Task: estimate the r2SCAN with HSE06 band edges result for Pt(i) in hafnium zirconium oxide (HfZrO4) (Cmmm) (remark: a lower state may be missing; spin-orbit coupling matters here, and is left out; less sure for a partly filled d or f shell; an unsure finite-size correction; the host's gap may be too narrow).
Answer: trap level Et − Ev (4+/2+) 2.00 eV and trap depth Ec − Et (4+/2+) 3.30 eV

Q: What does DD-r2SCAN give for Tc on Ge's site in diamond-cubic Ge (Fd-3m) (net spin 1 μB at charge 0 and 0 μB at charge -1)?
A: The trap level Et − Ev (0/-) is 0.06 eV and the trap depth Ec − Et (0/-) is 0.64 eV.

Q: What does r2SCAN+rVV10 on r2SCAN geometries give for interstitial Mn in amorphous HfO2 (ground-state site in each structural model, averaged over models) (remark: not checked against measurements; a learned potential made the glass; an electronic state is unsure; charge or spin leaves the guest in some cells)?
A: The trap level Et − Ev (2+/+) is 3.19 eV.

Q: What does r2SCAN+rVV10 with HSE06 band edges give for Er on the Ge site in cristobalite-like germanium(IV) selenide (I-42d) (remark: this method missed its lab check; 4f levels left out)?
A: The trap level Et − Ev (+/-) is 0.54 eV and the trap depth Ec − Et (+/-) is 1.84 eV.

Q: What does HSE06 give for Pt(La) in bixbyite La2O3 (at the 24d position, 6 × O at ⟨d⟩ = 2.45 Å) (remark: spin-orbit coupling matters here, and is left out; less sure for a partly filled d or f shell; r2SCAN misplaces the host's 4f levels; the host's gap may be too narrow)?
A: The trap level Et − Ev (3+/2+) is 0.65 eV, the trap depth Ec − Et (3+/2+) is 4.29 eV, the trap level Et − Ev (2+/+) is 1.30 eV, the trap depth Ec − Et (2+/+) is 3.64 eV, the trap level Et − Ev (-/3-) is 2.99 eV and the trap depth Ec − Et (-/3-) is 1.95 eV.

Q: What does HSE06 give for Ca on Ga's site next to S on N's site in wurtzite GaN (P63mc) (net spin 1 μB at charge +1 and 0 μB at charge 0)?
A: The trap level Et − Ev (+/0) is 0.28 eV and the trap depth Ec − Et (+/0) is 2.93 eV.

Task: estimate the r2SCAN+rVV10 on r2SCAN geometries result for interstitial Ni in amorphous La2O3 (ground-state site in each structural model, averaged over models) (remark: not checked against measurements; a learned potential made the glass).
Answer: trap level Et − Ev (3+/2+) 0.53 eV and trap level Et − Ev (2+/+) 1.67 eV

Task: estimate the dielectric-dependent range-separated hybrid r2SCAN result for CH on S's site in free-standing monolayer GaS (remark: such values missed their lab check).
Answer: trap level Et − Ev (+/0) 1.05 eV, trap depth Ec − Et (+/0) 3.24 eV, (+1/0) charge transition level relative to the vacuum level -6.29 eV, trap level Et − Ev (0/-) 1.46 eV, trap depth Ec − Et (0/-) 2.83 eV and (0/-1) charge transition level relative to the vacuum level -5.88 eV

Task: estimate the r2SCAN with HSE06 band edges result for Ru(Zr) in antiferroelectric PbZrO3 (remark: less sure for a partly filled d or f shell; the host's gap is unsure).
Answer: trap level Et − Ev (+/0) 1.73 eV, trap depth Ec − Et (+/0) 2.12 eV, trap level Et − Ev (0/-) 2.29 eV, trap depth Ec − Et (0/-) 1.56 eV, trap level Et − Ev (-/2-) 2.74 eV and trap depth Ec − Et (-/2-) 1.11 eV

Q: What does HSE06 give for the (Hf(Al) + Zr(Al)) complex in aluminum nitride (AlN) (charge-state-specific ground-state geometry) (remark: not checked against measurements)?
A: The trap level Et − Ev (0/-) is 4.90 eV, the pressure coefficient of ε(0/-1) − EV is 6 meV/GPa and the d[EC − ε(0/-1)]/dP is 38 meV/GPa.

Q: What does r2SCAN give for the N dopant at the O site of amorphous Ga-Zn-O with cation ratio Ga:Zn = 2:1 (at the oxygen site bound to gallium at 1.83 and 1.84 Å and to zinc at 2.02 Å before defect formation) (remark: a learned potential made the glass; not checked against measurements, and a related check on crystals missed; one site in one model)?
A: The trap level Et − Ev (+/-) is 0.82 eV.

Task: estimate the HSE06 result for the (Nb(Hf) + H(i)) complex in m-HfO2 (net magnetization 1 μB (q = -1), 2 μB (q = -2), metastable geometry for q = -1) (remark: the pair isn't bound at some charges).
Answer: trap level Et − Ev (-/2-) 4.74 eV and trap depth Ec − Et (-/2-) 0.98 eV

Task: estimate the DD-r2SCAN result for the (Al(Si) + Sn(Si)) complex in α-quartz SiO2 (P3_221) (total magnetic moment 0 μB for q = -1 and 1 μB for q = -2) (remark: the same atoms are lower as another defect; the pair isn't bound at some charges).
Answer: trap level Et − Ev (-/2-) 9.16 eV and trap depth Ec − Et (-/2-) 1.42 eV

Task: estimate the DD-r2SCAN result for H(i) in aluminum arsenide (AlAs) (total magnetic moment 1 μB for q = 0 and 0 μB for q = -1) (remark: one charge is never the lowest (negative U)).
Answer: trap level Et − Ev (0/-) 0.60 eV and trap depth Ec − Et (0/-) 1.75 eV

Q: What does HSE06 give for As(Zn) in zinc-blende ZnS (F-43m) (remark: the host's gap may be too narrow)?
A: The trap level Et − Ev (+/0) is 2.00 eV, the trap depth Ec − Et (+/0) is 1.38 eV, the trap level Et − Ev (0/-) is 2.70 eV and the trap depth Ec − Et (0/-) is 0.68 eV.

Task: estimate the DD-RSH-CAM result for C(N) in Al7BN8 (Cm) (chemically ordered alloy, host site 2a with 1 B/3 Al coordination, d_avg = 1.83 Å) (remark: an unsure finite-size correction; this method missed its lab check).
Answer: trap level Et − Ev (5+/3+) 1.12 eV and trap depth Ec − Et (5+/3+) 4.78 eV